Computed values

HfTiCu (I4mm, tetragonal)
functional: DFT (PBEsol)
bulk modulus B: 133 GPa

PdNi2Si2 (P4/mbm, tetragonal)
functional: DFT (PBEsol)
bulk modulus B: 207 GPa